Calculated properties

* NaSr4Nb3O12 (R-3): the static χ⁽²⁾, static, by perturbation theory static SHG coefficient d for parallel polarizations in the optimal direction 0.00 pm/V, static Kurtz–Perry coefficient d_KP 0.00 pm/V
* Sr2(C2HO4)2(C2O4)·2H2O (P21/c): the static χ⁽²⁾, static, by perturbation theory static SHG coefficient d for parallel polarizations in the optimal direction 0.00 pm/V, static Kurtz–Perry coefficient d_KP 0.00 pm/V
* RbCdAs3O6 (Pbcm): the static χ⁽²⁾, static, by perturbation theory static SHG coefficient d for parallel polarizations in the optimal direction 0.00 pm/V, static Kurtz–Perry coefficient d_KP 0.00 pm/V